DFT results

We ran r2SCAN on a random alloy of GaN0.978Sb0.022 (F-43m) and found that its volume per atom is 11.6 A^3/atom.
When a silicon-for-zirconium substitution (SiZr) in monoclinic ZrO2 (P21/c, monoclinic) is calculated with HSE06 (remark: some electrons of Si_Zr(-2) may be the host's own), the spin magnetic moment in the -2 charge state is 0 μ_B.
We ran r²SCAN with HSE06 band edges on a fluorine-for-oxygen substitution (FO) in AgZn2GaO4 (I-42m, tetragonal) and found that its (+/0) thermodynamic transition level above the valence band edge is 1.62 eV and its (+/0) thermodynamic transition level below the conduction band edge is 0.03 eV.
We ran r²SCAN+rVV10 on a (11-20)-oriented Zr5Te6 surface (P-3m1, trigonal) (outermost layer Zr3Te6, subsurface Zr) and found that its vacuum work function is 4.39 eV.
We ran HSE06 on a (10-10)-oriented BaCa2Se3 surface (P-3m1, trigonal) (outermost layer Se (out of CaSe), subsurface Ca (out of CaSe) and BaSe, from the bulk band edges) and found that its ionization energy is 6.69 eV.
When Mg2NiCl6 (C2/m, monoclinic) is calculated with r²SCAN+U+rVV10, the energy per unit area required to peel a layer from the bulk is 12.0 meV/Å^2, the layer exfoliation energy (ΔE_exf) is 44 meV per atom, the single-layer ionisation potential is 8.01 eV and the electron affinity of the monolayer is 4.58 eV.
When a (001)-oriented CuIn2AsTe2 surface (I-4m2, tetragonal) (outermost layer half a layer of Cu, subsurface Te) is calculated with r²SCAN+rVV10, the E_surf is 0.41 J/m^2.
We ran r²SCAN with HSE06 band edges on olivine-type Mg2SiS4 (Pnma) and found that its p-type doping limit above the VBM is 0.18 eV and its depth of the n-type pinning level below EC is 0.96 eV.